Computed values

| crystal | case | functional | remark | result |
|---|---|---|---|---|
| α-cristobalite SiO₂(101) with 4.9 Q3 silanols (single Si-OH) per nm² | reaction O-H* + SiMe3(NHSiMe3) → O-SiMe3* + SiMe3(NH2) (first ligand exchange), surface supercell of 1.63 nm² | transition-state theory on r²SCAN+rVV10 | this method missed its lab check on barriers | log10(k/s⁻¹) from the adsorbed state at 100 °C 0.7; log10(k/s⁻¹) from the adsorbed state at 200 °C 3.1; log10(k/s⁻¹) from the adsorbed state at 300 °C 4.7; log10(k/s⁻¹) from the adsorbed state at 400 °C 5.8 |
| glassy InGaZnO₄ | O atom (bonded to 1 In and 3 Ga; 2.62 Å from the defect) at an O vacancy holding two H (charge +2; as one H on metal and a hydroxyl; the missing O was bonded to 2 In, 1 Ga and 1 Zn; nearest metals In at 2.0 Å, Zn at 2.1 Å, Ga at 2.3 Å, In at 2.8 Å and Zn at 3.2 Å) | HSE06 on r²SCAN geometries | such values missed their lab check; a learned potential made the glass | ¹⁷O quadrupole coupling constant (C_Q) 2.66 MHz |